DFT results

| formula | symmetry | case | functional | formation energy [eV] |
|---|---|---|---|---|
| La2Rh4AlGe3 | P-4m2 | neutral native Al interstitial (Al(i)), 30-atom cell, from the pure elements | DFT-PBEsol | 1.76 |